According to r2SCAN ΔSCF on r2SCAN+rVV10 geometries, a Br atom (in Br3Si; bonded to Si; one of 2 alike) of reacted SiBr4 (split into Br3Si (on O and Zr) and Br (on Zr)) on clean monoclinic ZrO₂(1̄11) surface (coverage 0.75 per nm²) (remark: its lab check passed, but had no case like this; other products may be lower) has a core-level Br 3d5/2 binding energy (from the vacuum level of the adsorbate-free surface, calibrated to one measured line) of 75.75 eV.